First-principles data

A Ga dopant on a Si site (GaSi) (next to 4 Co, 2 Ni and 2 Si) in CoNiSi₂ (Pmc2₁) (1 in 16) was studied in r2SCAN, where its substitution energy E_sub equals 0.70 eV.
Within PBEsol, the (100) CSi surface (Pmma) (7.5 Å film) is found to have a density of electronic states g(E) within roughly 0.2 eV on either side of the Fermi level of 0.284 states/eV per atom.
Within PBE, the (010) Fe₃Mn surface (Cmmm) (4.0 Å film) (remark: doubtful) is found to have a density of electronic states g(E) within roughly 0.2 eV on either side of the Fermi level of 0.930 states/eV per atom, a spin polarisation in the vicinity of the Fermi level of -23.48 % and a maximum spin magnetic moment on a single atom of 2.584 Bohr magnetons.
A sheet of PbSe (Cmcm) (4 layers) was studied in rev-vdW-DF2, where its nearest-neighbor distance averaged over all atoms equals 2.838 Å, its thickness d from the bottommost to the topmost atom equals 20.82 Å and its mean interlayer spacing ⟨d⟩ equals 5.991 Å.
Within r2SCAN, a neutral C vacancy (VC) in CNNbZr (R3m) (28-atom cell) is found to have a density of electronic states g(E) within roughly 0.4 eV on either side of the Fermi level of 0.361 states/eV per atom.
The (11-20) surface of Zn5SeTe4 (R3m) (4.2 Å film) was studied in PET-MAD-S 1.6 (machine-learned potential), where its E_surf equals 0.29 J m-2.
Within PBE, AgBiK₂ (Cmcm) is found to have a heat of formation of -0.34 eV atom⁻¹.
TaVZr2C2N2 (Pm) was studied in SevenNet-l3i5 (machine-learned potential), where its enthalpy of mixing ΔH_mix from the P3m1 end members TaZrCN and VZrCN equals -0.163 meV atom⁻¹.
Within PBE+D3(BJ), a two-dimensional crystal of SSeSn (C2/m) (3 layers) is found to have an ionization potential of 6.14 eV.
A (101) film of Co2B (about 8 Å thick, with C for the outermost B) was studied in WC, where its work function φ equals 4.62 eV.
Within PBEsol, the (100) CoFe₄ surface (C2/m) (11.4 Å film) (remark: doubtful) is found to have a density of electronic states g(E) within roughly 0.2 eV on either side of the Fermi level of 0.732 states/eV per atom.
Within LDA, the (0001) alpha-Co surface (P6₃/mmc) (4.0 Å film) is found to have a density of electronic states g(E) within roughly 0.2 eV on either side of the Fermi level of 0.892 states/eV per atom, a spin polarisation in the vicinity of the Fermi level of -61.09 % and a maximum spin magnetic moment on a single atom of 1.702 Bohr magnetons.
A Fe dopant on a Ni site (FeNi) in MoNiSi (F4̄3m) (1 in 8) was studied in PET-OMat-S (machine-learned potential), where its substitution energy E_sub equals -1.15 eV.
ordered Sn₀.₈₇₅Si₀.₁₂₅ (I4̄2m) was studied in LDA, where its atomic volume equals 25.4 Å3/atom.
A neutral N vacancy (VN) (site 4 of 6) in AlIn₂N₆Sc₃ (P3m1) (36-atom cell, from the pure elements) was studied in PBE, where its formation energy E_f equals 3.82 eV.
Within PBEsol, SiC7 (P-43m) is found to have a transverse sound velocity vt of the polycrystalline aggregate of 9.988 km s⁻¹ and a Debye temperature (elastic) of 1721 K.
Within PBEsol, RuO2 (P42/mnm) is found to have a density of electronic states g(E) within roughly 0.2 eV on either side of the Fermi level of 0.599 states/eV per atom.
the (110) CuNi surface (Pm3̄m) (5.9 Å film) was studied in PBEsol, where its E_surf equals 2.12 J m-2.
Measurements on undoped SZn (sphalerite, F-43m) find a band gap of 3.7 eV (0 K). Within revPBE+D3, a Cu dopant on a Zn site (CuZn) in cubic SZn (6.25% Cu) (remark: doubtful: a missing or small moment may come from starting with too little spin, or none) is found to have a theoretical max. energy gap near EF of 2.356 eV.
Within HSE06, Al₂InN₄Y (Cmmm) (remark: doubtful: it includes the strain energy of another functional's geometry) is found to have an enthalpy of mixing ΔH_mix from the Cmmm end members YAl₃N₄ and YIn₃N₄ of 209.1 meV atom⁻¹.
the (112̄0) Al₂CTe surface (R3m) (5.4 Å film) was studied in PBEsol, where its E_surf equals 0.81 J m-2.
the (112̄0) PbSSeSn surface (R3m) (8.4 Å film) was studied in TPSS, where its ionization potential equals 4.43 eV.
Within SCAN, Al₂Mo₂NbRu₂W (P4̄m2) is found to have a density of electronic states g(E) within roughly 0.4 eV on either side of the Fermi level of 0.823 states/eV per atom.
The (001) surface of TiMo2Si6 (C222) (19.5 Å film) was studied in PBE, where its density of electronic states g(E) within roughly 0.2 eV on either side of the Fermi level equals 0.444 states/eV per atom.